Calculated properties

According to PBEsol on r2SCAN geometries, Nb_W in a-W$_4$N (averaged over sites) (remark: not checked against measurements; a learned potential made the glass) has a formation energy of the substitutional atom, bulk Nb and W references of -0.30 eV. At the rev-vdW-DF2 level, AlH3(N(CH3)3) adsorbed on Al/Co-terminated CoAl(110) precovered with 6.6 Cl per nm² (0.91 nm² of surface per periodic cell) (remark: the layer rearranges into a higher form than its reference, and a lower one may exist) shows a closest Al(ads)–Co(surf) contact of 2.46 Å, a shortest bond from adsorbate Al to surface Al of 2.66 Å, a closest H(ads)–Co(surf) contact of 1.56 Å, a closest H(ads)–Al(surf) contact of 1.70 Å, an internal Al-N bond length of the adsorbate of 2.10 Å and an internal C-N bond length of the adsorbate of 1.49 Å. According to r²SCAN, a freestanding 3.05 nm (112) film of Al$_3$Hf (I4/mmm, #139) (Al3Ti-type (D0₂₂), 13 atomic layers, at 300 K, current direction [1-10]) (remark: not checked against measurements) has a ballistic conductance normalised to width of 12.0 G₀/nm, a ballistic Landauer conductance per cross-sectional area G/A of 0.304 ×10¹⁵ S/m², a ballistic conductance per unit area relative to bulk of 0.652 and a ratio of electrical conductivity to that of the bulk for a common constant relaxation time of 0.409. At the r2SCAN with a full core hole level, an O atom (neighbours Ga at 1.85 Å (which has 5 O), In at 2.08 Å (5 O), In at 2.11 Å (5 O)) in amorphous In-Ga-Zn oxide (In:Ga:Zn = 10:1:1) (defect-free, quenched sample 7, 1 eV broadening, energy scale calibrated to ZnO's measured peak) (remark: not checked against measurements; a learned potential made the glass) shows a cross section at the 1st of 2 maxima in the O K-edge NEXAFS spectrum of 1.08 Mb and an O K-edge XANES peak height (absolute cross section, 2nd of 2 peaks) of 0.87 Mb. According to rev-vdW-DF2, SiH2I adsorbed on Co/Si-terminated CoSi(100) precovered with 3.4 CO per nm² (1.17 nm² cell) has a q$_{Bader}$(ads) of 0.09 e, a ΔΦ$_{ads}$ of -0.23 eV and a highest harmonic wavenumber of the adsorbate of 2155 cm-1. At the rev-vdW-DF2 level, the band of the symmetric W-F stretch of F bonded to W (one mode per cell) at the reacting site after the step O-WF5* + H2O → O-WF4(OH)* + HF (earlier: WF6 binds at O-H and loses F as HF) on amorphous InGaZnO$_4$ slab bearing 6.9 OH per square nanometer of surface (cell covering 1.2 square nanometres) (remark: not checked against measurements; one small patch, and a learned potential made the glass; the product may have lower forms) shows an infrared intensity per cell for polarization perpendicular to the surface of 38 km/mol. At the HSE06 level, P on C's site next to P on Si's site in 4H-SiC (P63mc) (4H polytype, charge +1, spin 1/2, on the hexagonal site of C and the quasi-cubic site of Si, about Cs symmetry, nucleus: P with 3 C at 1.79 to 1.80 Å and 1 P at 2.20 Å, part of the defect and with the most spin) (remark: this charge is never the stable one; the isotropic part lacks core polarization) shows an eigenvalue of A(³¹P) closest to zero of 25.6 MHz, an intermediate-magnitude principal value of the ³¹P hyperfine tensor of 25.7 MHz and a largest-magnitude principal value of the ³¹P hyperfine tensor of 295 MHz. At the HSE06 ΔSCF level, an In atom (bonded to 5 O at 2.08 to 2.24 Å; 2.5 Å from the defect's centre; 7.0 Å into the amorphous In3GaZn2O8 from the other interface) at an O vacancy with added 2 H (charge +4; 6.8 Å into the amorphous In3GaZn2O8 from the interface) in a stack of non-crystalline Al$_2$O$_3$ layer over a non-crystalline In$_3$GaZn$_2$O$_8$ underlayer (remark: atoms' shifts narrowly missed their lab check; one small model of the interface; includes a wider rearrangement of the stack; an unsure alignment; the passivant doesn't stay bonded at the defect; the defect has rebonded away from its first site) shows an In 3d core-level shift relative to the same atom in the defect-free structure of 1.42 eV. At the rev-vdW-DF2 level, cyclo[CCHCH$_2$CH$_2$CHCHCHCH]* on Al/Cu-terminated θ CuAl$_2$ (101) shows a closest C(ads)–Al(surf) contact of 2.02 Å, a closest C(ads)–Cu(surf) contact of 2.15 Å and a longest intra-adsorbate C-C bond length of 1.54 Å. At the r2SCAN with semicore states level, an O atom (bonded to 3 In at 2.06 to 2.11 Å) in amorphous In-Ga-Zn-O (In:Ga:Zn = 4:1:1) (defect-free, melt-quenched sample 5) (remark: such values missed their lab check; a learned potential made the glass) shows a ¹⁷O quadrupolar coupling constant C_Q of 5.40 MHz. At the HISS level, interstitial hydrogen near the interface between amorphous La$_2$O$_3$ and the underlying amorphous SiO$_2$ (charge-dependent bonding (+1: 1 La + 1 O, -1: 3 La), 1.6 Å within a-La$_2$O$_3$ from interface 2) (remark: one site in one model; the H stays a proton, with its electrons on the stack's own atoms; the same calculation in HSE06 missed its lab check) shows a Hubbard U of the defect level, U_eff, with q = 0 as the middle charge state of -1.95 eV. At the r2SCAN on HSE06 geometries level, a calcium-on-aluminum substitution complexed with a calcium-on-aluminum substitution (CaAl–CaAl) in aluminum nitride (charge -1, spin 1/2, about Cs symmetry, nucleus: Ca with 4 N at 2.18 to 2.24 Å, part of the defect, 2.21 Å from the atom with the most spin) shows an eQV_zz/h for ⁴³Ca of -3.13 MHz and a spin density integrated over the atom's Voronoi cell of 0.036 electrons. At the r2SCAN on HSE06 geometries level, Al on Sn's site next to Al on Sn's site in rutile SnO2 (P42/mnm) (charge 0, spin 1, about C1 symmetry, nucleus: O with 1 Al at 2.11 Å and 2 Sn at 2.23 to 2.26 Å, 2.78 Å from the atom with the most spin) shows an e²qQ/h for ¹⁷O of -9.71 MHz and a spin density integrated over the atom's Voronoi cell of 0.749 electrons. At the ωB97M-V//r2SCAN+rVV10 level, the etch step (*N)2SiF2 + HF(g) → (*N)SiF3 + *NH (HF breaking the Si-N back bond; once the site has reacted with 1 HF; the site also has a dative bond to *NH2) on β-Si$_3$N$_4$(0001) surface with 6.0 NH$_2$ and 6.0 NH groups per nm² (simulation cell with a 1.50 nm² cross-section parallel to the surface) (remark: r2SCAN+rVV10 missed its lab check on barriers; a higher saddle may lie on the way) shows an energy barrier from the adsorbed state of 1.09 eV, a transition-state energy relative to the separated reactants of 0.34 eV and an activation energy of the reverse reaction of 1.30 eV. At the HISS level, Mn on B's site in cubic BAs (F-43m) (net spin 3 μB at charge +1 and 4 μB at charge 0) (remark: may be a broken-symmetry spin state; this method missed its lab check) shows an E(+/0) - E$_{VBM}$ of 0.07 eV and a donor ionization energy (+/0) of 2.08 eV. According to binary-encounter-Bethe (BEB) theory on G0W0 levels//ωB97X-D3(BJ), gaseous GaBr2I (name: dibromoiodogallium) (remark: not checked against measurements) has an electron energy E$_{max}$ at peak ionization cross section of 60 eV. At the r2SCAN+rVV10 level, the reaction Se-Se + H2S → Se-SH + H-Se of one molecule with one Se-Se bond in GeSe$_2$ in the amorphous state (on average for 3 bonds taken as representative) (remark: this method missed its lab check on reaction energies; a learned potential made the glass; many such bonds gave no path) shows an overall reaction energy from the free gas molecule and guest-free glass to the product (negative if downhill) of 0.21 eV. At the r2SCAN+rVV10 level, perovskite SrZrO3 with 6 Sn for Zr in 8 formula units (one quasi-random cell, stress-free, space group P21/m) (remark: not checked against measurements) shows a greatest distance of any O atom from its ideal site of 0.42 Å. According to GGA-PBEsol, polar orthorhombic (Pca21) Hf0.5Zr0.5O2 with La on 6.25% of the cation sites and Ta on 6.25% of the cation sites ((001) film at 0% biaxial strain, one quasi-random Hf14Zr14La2Ta2O64 cell, uniform polarization reversal with the polar and spacer layers swapping roles) (remark: the same calculation in r2SCAN+rVV10 missed its lab check; real films switch at far lower fields) has an E$_c$,int from the path's maximum slope, forward direction of 9.8 MV/cm and a backward-switching intrinsic E$_c$, from the steepest gradient of the energy–polarization path of 9.7 MV/cm. According to harmonic transition-state theory on r2SCAN+rVV10//rev-vdW-DF2, the reaction Ru(acac)2(CO)2* + O* → Ru(acac)(CO)2* + CH3C(O)2CHC(CH3)O* on Ru(10-15) precovered with 5.9 O per nm² (1.69 nm² cell, acac: acetylacetonate) (remark: the same calculation in rev-vdW-DF2 missed its lab check on clean surfaces' barriers; the layer rearranges into a higher form than its reference, and a lower one may exist; the barrier may be too high, as the path starts above the reactants' lowest state; the saddle has no imaginary mode on a rigid slab; the search may have missed a lower arrangement of the layer; DFT didn't follow the whole path; may be too fast, as any rise to the separated fragments isn't counted) has a 200 °C forward rate constant per site at unit coverages, log10(k/s⁻¹) of -12.9, a 300 °C forward rate constant per site at unit coverages, log10(k/s⁻¹) of -8.5 and a 400 °C forward rate constant per site at unit coverages, log10(k/s⁻¹) of -5.5. According to LAK on r2SCAN geometries, an O atom (bonded to 1 In, 1 Ga and 1 Zn; 2.91 Å from the defect) at an O vacancy holding one H (charge +1; as H on metal; the missing O was bonded to 2 In and 1 Ga; nearest metals In at 2.1 Å, In at 2.3 Å, Ga at 2.7 Å, Zn at 3.0 Å and Ga at 3.2 Å) in amorphous In-Ga-Zn-O (In:Ga:Zn = 2:1:3) (remark: such values missed their lab check; a learned potential made the glass; includes a lasting rearrangement of the glass) has a ¹⁷O quadrupolar coupling constant C_Q of 5.11 MHz. According to r2SCAN molecular dynamics, one impact of a neutral 50 eV Ar atom on adsorbate-free TiN(100) (perpendicular impact 0.1 Å from the topmost atom (N), trajectory 0.10 Å from N at the top and 0.10 Å from Ti at −2.2 Å relative to the top, substrate T = 0 K) (remark: not checked against measurements; one trajectory, not a mean) has a final kinetic energy of the scattered Ar atom of 6.21 eV, a kinetic energy of reflected argon normalised to its impact energy (E/E$_0$) of 12.4 %, a θ$_{out}$ of reflected Ar w.r.t. the surface normal of 14 ° and a total scattering angle of reflected Ar with respect to the incident beam direction of 166 °. According to r2SCAN on r2SCAN+rVV10 geometries, a surface Hf atom (bonded to 3 O and 4 F, and to O of the adsorbate; 2.2 Å below the adsorbate-free surface's top heavy atom) beside intact adsorbed O3 on fluorinated m-HfO$_2$(-111) slab with 18.3 F atoms per nm² of surface (at a coverage of 0.76/nm²) (remark: the surface is metastable, as it has a lower form) has an initial-state Bader charge of Hf (no core hole) of 2.71 e and a net Bader charge of the core-ionized hafnium atom, core-hole charge included of 2.89 e. According to rev-vdW-DF2, an ordered monolayer of the thiol C12H26S (R-SH → RS* + ½ H2, R = dodecyl) on bare Nb(110) (3.72 molecules per nm², 2 per cell) (remark: this kind of calculation missed its lab check; such changes were mostly too negative) has a work-function modification Δϕ due to the coating of -1.90 eV.